Calculated properties

hydroxylated α-cristobalite SiO2(101) with 4.9 single silanols per nm², reaction O-H* + SiMe3Cl + pyridine → O-SiMe3* + pyridine·HCl (first ligand exchange), A = 1.63 nm² per surface cell / RPBE//r²SCAN+rVV10 (remark: r2SCAN+rVV10 missed its lab check on barriers) / transition-state energy relative to the adsorbed state: 1.62 eV / TS energy vs. separated reactants: 1.48 eV / backward barrier from the adsorbed products: 1.13 eV / overall reaction barrier, maximum energy rise from any state to a subsequent state, including product desorption: 1.62 eV
otherwise H-covered Si(001)-2×1, reaction C2H4(g) → C2H4* (addition to dangling bonds; one C atom bonds to each site) at the two atoms of one dimer (bare Si and bare Si), 2.36 nm² cell / r²SCAN+rVV10 (remark: this method missed its lab check on barriers) / transition-state energy relative to the adsorbed state: 0.07 eV / TS energy vs. separated reactants: -0.60 eV / activation energy of the reverse reaction: 1.82 eV